Computed values

r2SCAN+rVV10 run on polar o-phase (Pca21) Hf₀.₅Zr₀.₅O₂ (111) layer between two grounded Rh (111) contacts, 6 cation planes thick, ordered alloy, fcc Rh strained to fit the film, abrupt single-domain model, polarization counted from cubic fluorite, polarized from bottom to top, with one O vacancy just under cation plane 2 from the bottom (by its place in the cubic fluorite), on a site that is threefold in the bulk, one per 45 Å², neutral cell (remark: not checked against measurements; the defect is spread over several sites) finished: minimum vacancy–zirconium separation after structural relaxation = 2.46 angstrom, minimum vacancy–oxygen separation after structural relaxation = 1.62 angstrom, minimum vacancy–hafnium separation after structural relaxation = 2.06 angstrom
transition-state theory on r2SCAN+rVV10 run on amorphous Si₃N₄ surface with 4.3 NH₂ nm⁻² and 4.3 NH nm⁻², reaction butanal → C4H8O* (in which the surface's Si-N bond parts), 1.16 nm² supercell, gas pressure 10 Pa (remark: this method missed its lab check on sticking probabilities; its edge-sharing tetrahedra may be unusually reactive; one patch of a glass that a learned potential made; the slab has a lower form) finished: Ea(from adsorbed state, 250 °C) in the Arrhenius rate law = 0.81 eV, log10(A / s⁻¹) for the reaction from the adsorbed state at 250 °C = 11.2, log k (base 10, k in s⁻¹) for the surface reaction from the adsorbed state at 250 °C = 3.4, base-10 logarithm of the reverse rate coefficient in s⁻¹ at 250 °C = -3.1, log10 of the site-normalized forward reaction rate in s⁻¹ at 250 °C, treating the reaction as irreversible = -3.4
transition-state theory on HSE06-D3(BJ)//r2SCAN+rVV10 with a CCSD(T) cluster correction run on (2×1)-reconstructed Si(100) surface with each dimer atom capped by a single Cl, etch step (*Si)2SiCl2 + H2O(g) → (*Si)SiCl2(OH) + *SiH (H2O breaking the Si-Si back bond; once the site has reacted with 1 Cl2), 1.18 nm² supercell (remark: r2SCAN+rVV10 missed its lab check on barriers; includes the strain of a crowded layer) finished: log₁₀ of the barrier-crossing rate (s⁻¹ per free site) from the gas phase at 25 °C and 1 Torr = -4.7, log₁₀ of the barrier-crossing rate (s⁻¹ per free site) from the gas phase at 250 °C and 1 Torr = -2.2, log₁₀ of the barrier-crossing rate (s⁻¹ per free site) from the gas phase at 600 °C and 1 Torr = -0.7, common logarithm of the rate coefficient in s⁻¹ for crossing the barrier from the adsorbed state at 25 °C = 1.2
HSE06 ΔSCF on r2SCAN+rVV10 geometries run on α-quartz SiO2(0001) with 9.7 geminal silanols per nm², C atom (bonded to 3 H and C; one of 2 alike) of intact adsorbed AlMe2(OiPr), coverage 0.70 per nm² (remark: its lab check passed, but had no case like this) finished: C 1s BE (vs. E_vac of the adsorbate-free surface, one-point calibration to experiment) = 289.84 eV
RPBE run on Au in Fm-3m, Co on Au's site next to a vacancy of Au, in the lowest form on its migration path finished: local magnetic moment on the solute atom = 2.0 μ_B, defect-induced magnetic moment change ΔM = 2.1 μ_B
r2SCAN+rVV10 on rescaled rev-vdW-DF2 geometries run on Si-terminated (112) slab of tetragonal MoSi₂ with N substituted at one Si site 0.5 Å below the surface, N displaced from the lattice site after relaxation (remark: the same calculation in rev-vdW-DF2 missed its lab check on pure metals; metastable, as a structure with a displaced host atom lies over 1 eV lower) finished: formation energy of substitutional N at the Si site relative to NH₃(g) − 3/2 H₂(g) and Si(s) = 2.26 eV, impurity segregation energy, E(this site) − E(same site type 4.4 Å deep) = -1.90 eV
HSE06 + Boltzmann transport with a constant mean free path run on Mo₂BC (molybdenum borocarbide) in Cmcm, r²SCAN geometry, c < a < b setting (remark: not checked against measurements; the lattice has imaginary phonons at 295 K in one or more functionals) finished: transverse ordinary magnetoresistance Δρ/ρ0 (three-axis mean, B × mean free path = 100 T·nm) = 1.9 %, transverse ordinary magnetoresistance Δρ/ρ0 (three-axis mean, B × mean free path = 1000 T·nm) = 44 %, longitudinal orbital MR ratio [ρ(B) − ρ(0)]/ρ(0) at Bℓ = 100 T nm, three-axis mean = 0.87 %, longitudinal orbital MR ratio [ρ(B) − ρ(0)]/ρ(0) at Bℓ = 1000 T nm, three-axis mean = 12 %
r2SCAN+rVV10//rev-vdW-DF2 run on dissociation step *Al(CH3)Cl2 → *AlCl2 + *CH3 on the (111) facet of Al3Sc terminated by both Al and Sc (remark: this method puts whole depositions too far uphill) finished: reaction energy relative to isolated adsorbed species, without coadsorbate interactions = 0.16 eV
r2SCAN+rVV10 run on LaAlO₃ glass, reaction La-O + H2O → La-OH + H-O of one molecule with one La-O bond, at one 2.48 Å bond picked as typical, with the attacked La bonded to 8 O, and the leaving O to 4 La at angles of 94°, 98° and 147° to the bond, in the product (remark: a learned potential made the glass; other bonds change too; the attacked bond doesn't fully break) finished: distance between the attacked La and the leaving O = 2.64 angstrom, La···O separation of the attacked centre and the guest molecule's O = 2.53 angstrom, d(O_molecule–H_transferred) = 3.49 angstrom, interatomic distance between the departing O and the migrating H = 0.98 angstrom
DFT-PBEsol run on Pt cluster with 3 atoms on Ta(110), lowest-energy structure found, unreacted with the surface (remark: the same calculation in r2SCAN+rVV10 missed its lab check; the program warned about an electronic state) finished: cluster binding energy per atom with respect to atoms in vacuum (> 0 if bound) = 7.65 eV
DD-RSH-CAM run on ZnInGaO₄ (indium gallium zinc oxide) in R3m, vanadium incorporated on the zinc sublattice (remark: this method missed its lab check on levels) finished: E_ZPL (electron capture, initial charge +3) = 2.42 eV, relaxation energy for electron capture in charge state +3 = 1.35 eV, mean energy of the phonons coupled to electron capture by a center of charge +3 = 89 meV, lower limit of the Huang-Rhys parameter for electron capture at q = +3 = 15.1, classical barrier for electron capture by multiphonon emission at a center of charge +3 = 0.22 eV, emission peak energy for radiative electron capture in charge state +3 = 1.08 eV
TASK run on substitutional Sn on an Zn site with added H near the amorphous Al₂O₃/amorphous InGaZn₄O₇ interface, in the amorphous InGaZn₄O₇, 2.3 Å away from interface 1 (remark: one site in one model; the glass itself may hold the carrier; the same calculation in HSE06 missed its lab check) finished: (+3/+1) charge transition level above the a-InGaZn₄O₇ VBM = 2.04 eV